DFT results

Task: estimate the r2SCAN result for Ru Σ7 (0001) twist GB (hcp) with Zn (solute concentration at the boundary of 1 atom/1.33 nm²) (remark: not checked against measurements).
Answer: segregation energy to the free surface, referenced to a substitutional solute in bulk Ru, most favourable site on either fracture surface (negative favours segregation) -1.35 eV